[hybrid DFT (HSE06)] V_O with added S near the a-HfO2/a-SiO2 interface, distance from interface 1 into the amorphous HfO2: 0.3 Å (remark: one site in one model): net magnetic moment (spin only) in charge state 0 = 0.00 Bohr magnetons, minimum bond length at the S atom (S–Si bond), charge state 0 = 2.061 Å, partial charge of the sulfur atom from intrinsic atomic orbitals, charge state 0 = -0.53 e
[hybrid DFT (HSE06)] H_i near SiO2 on polar-face 4H-SiC (model 3), 0.1 Å into the amorphous SiO2 from interface 2, the C face, (000-1), of 4H-SiC against SiO2, bonded to 1 C at charge +1, bonded to 1 Si at charge -1 (remark: one site in one model): net magnetic moment (spin only) in charge state +1 = 0.00 Bohr magnetons, minimum bond length at the H atom (H–C bond), charge state +1 = 1.080 Å, partial charge of the hydrogen atom from intrinsic atomic orbitals, charge state +1 = 0.19 e
[hybrid DFT (HSE06)] C_O+H near the a-SiO2/a-InGaZnO4 interface (model 2), distance from interface 1 into the amorphous InGaZnO4: 3.7 Å (remark: one site in one model): net magnetic moment (spin only) in charge state -1 = 0.00 Bohr magnetons